First-principles data

| Formula | Space group | Theory | C44 [GPa] | VRH Poisson's ratio |
|---|---|---|---|---|
| HgO | P3221 | r²SCAN+rVV10 | 17.22 | 0.340 |